rev-vdW-DF2 run on bare monoclinic HfO2(-111), ordered monolayer of the phosphonic acid C8H19O3P (R-PO(OH)2 → RPO3H* + H*, R = octyl, H* on a surface anion) (remark: this kind of calculation missed its lab check; at one density or more, a proton has passed between the heads, so the equation gives their average form; at one density or more, protons moved, so the layer isn't quite the equation's product) finished: packing density with the lowest energy per molecule (out of 2.29 and 4.58) = 2.29 molecules/nm²
RPBE//r2SCAN+rVV10 run on initially bare Al(111), after adsorbing 29.0 O per nm², removal of one surface atom as Al(g), 0.83 nm² cell (remark: not checked against measurements; a rebuilt layer, which a real surface needn't reach; an upper bound) finished: removal energy (at the easiest site found, with any ligands taken from the surface) = 3.17 eV
ωB97M-V//ωB97X-D3(BJ) run on gaseous Ru(PH3), name: (phosphine)ruthenium (remark: a species has a lower, rearranged form) finished: change in the cation's energy on relaxing from the neutral's geometry = -0.25 eV
detailed balance with unit sticking on rev-vdW-DF2 run on Al(CH3CH(CH2)CH3)2Cl on Al-terminated γ-TiAl(110) (remark: this method missed its lab check on binding energies; some starts fell apart, so it may be short-lived) finished: log10 of the desorption rate constant in s⁻¹ (200 °C) = 3.2, log10 of the desorption rate constant in s⁻¹ (300 °C) = 5.9, log10 of the desorption rate constant in s⁻¹ (400 °C) = 7.8
PBEsol ΔSCF on r2SCAN+rVV10 geometries run on hydroxylated α-cristobalite SiO2(101) (single silanols, 4.9 OH/nm²), surface O atom (bonded to H and Si, and to Hf of the adsorbate; level with the adsorbate-free surface's top heavy atom) beside the adsorbed product of the step O-HfCl3* + O → O-HfOCl2* + Cl (earlier: HfCl4 binds at O-H and loses Cl as HCl), adsorbate coverage of 0.61 per nm² (remark: its lab check passed, but had no case like this; the product may have lower forms) finished: core-level O 1s binding energy (from the vacuum level of the adsorbate-free surface, calibrated to one measured line) = 539.72 eV, core-level O 1s binding-energy shift (relative to the substrate's own line) = 1.78 eV
RPBE run on P substituting for Si at the coincidence interface of Si-terminated CoSi2(111) with N-terminated WC-type TaN(0001), one solute atom per 0.86 nm², matched at 7:12 surface cells, rotated by 10.9°, TaN strained by -2.2% and -2.2% (remark: not checked against measurements; an idealized interface, with no sites tried inside the TaN; a lower structure may exist; the clean interface may be only metastable) finished: segregation energy from a substitutional site in bulk CoSi2 (negative if bound) (most stable site) = -0.24 eV
B3LYP-D4/C-PCM with 12 explicit outer waters run on aqueous [Bi(H2PO4)(H2O)7]²⁺, square antiprismatic, singlet, ligand bound by 1 phosphoryl O, protonated at phosphoryl O ×2; ligand, in any protonation state: phosphate finished: mean bond length from Bi to the ligand's phosphoryl O = 2.309 Å, mean bond length from Bi to water = 2.573 Å, number of hydrogen bonds donated to the outer waters = 14, number of hydrogen bonds accepted from the outer waters = 7
ωB97M-V/SMD//B3LYP-D4 run on transition state of the first step of aqueous silicon–nitrogen bond cleavage by H3PO4 in the silicon nitride model compound Si(OH)3–NH2, 1 further explicit water, etchant at 1 mol/L, associative path; at this point: Si-O forms finished: Si-N Wiberg bond order (bond to the leaving group) = 0.54, intrinsic atomic orbital charge on the central Si = 1.92 e, intrinsic atomic orbital charge on the leaving N = -0.78 e, Si-O Wiberg bond order (forming bond) = 0.09
transition-state theory on r2SCAN+rVV10 run on amorphous Al2O3 surface bearing 7.2 OH groups per nm², reaction C6H6O3P* + H* → PhPO3H2 at a full inhibitor layer of phenylphosphonic acid (bound by PhPO3H2 + OH* → PC6H6O3* + H2O; 3.6 per nm²), simulation cell cross-section 1.11 nm² (remark: this method missed its lab check on layers' densities and losses; one patch of a glass that a learned potential made; the saddle may be that of another motion; the slab has a lower form; with estimated vibrations) finished: log10 of the prefactor of the forward reaction in s⁻¹ (250 °C) = 13.2, log10 of the rate constant of the forward reaction in s⁻¹ (250 °C) = -1.9
transition-state theory on optB88-vdW//r2SCAN+rVV10 run on bare Cu(111) surface, reaction Ru(EtCp)2 → Ru(EtCp)* + EtCp* (Ru(EtCp)2 = bis(ethylcyclopentadienyl)ruthenium) at a full inhibitor layer of butylphosphonic acid (bound by BuPO3H2 → PC4H10O3* + ½ H2; 5.4 per nm²), 1.48 nm² supercell, gas pressure 10 Pa (remark: not checked against measurements; a surface atom is drawn up, over an unknown barrier; from a constrained structure, not a true saddle; with estimated vibrations) finished: log10 of the rate constant of the reaction from the adsorbed state in s⁻¹ (250 °C) = -27.1
a collision-limit estimate on PBE0-D3(BJ) run on gas-phase reaction GaCl3(CO) → GaCl3 + CO (remark: not checked against measurements; at the collision or kT/h limit) finished: log10 of an upper bound on the high-pressure rate constant in s⁻¹ (200 °C) = 13.0
B2GP-PLYP-D3(BJ)//ωB97X-D3(BJ) run on gas-phase dissociative ionization e⁻ + ScCp2 → ScCp + Cp⁺ + 2 e⁻ (remark: not checked against measurements) finished: thermochemical threshold energy at 0 K = 12.84 eV